First-principles data

Formula	Symmetry	Case	Functional	Remark	Result
PtCo₃N	Pm3̄m	-	PET-OMat-S (machine-learned potential)	-	average volume per atom 11.0 Å³ per atom
HgCaI₂	R3̄m	+3% biaxial strain in the (11-20) plane	PET-OMat-S (machine-learned potential)	-	average volume per atom 51.2 Å³ per atom
Pd₃NiRu₄Si₄	I4̄2m	-	DFT-r2SCAN	doubtful: the cell is unstable against strain in DFT	Voigt–Reuss–Hill shear modulus 53.58 GPa; Young's modulus (Voigt–Reuss–Hill average) 147.5 GPa; elastic modulus C11 285.8 GPa; elastic modulus C12 128.4 GPa; elastic modulus C13 155.2 GPa; elastic modulus C33 374.1 GPa
NiMn₂Cr	Fm3̄m	-	PBEsol+DMFT	-	largest lasting magnetic moment of any d shell in the paramagnetic regime 1.843 Bohr magnetons; largest unscreened (instantaneous) d-shell local moment 2.658 Bohr magnetons; effective mass enhancement 3.237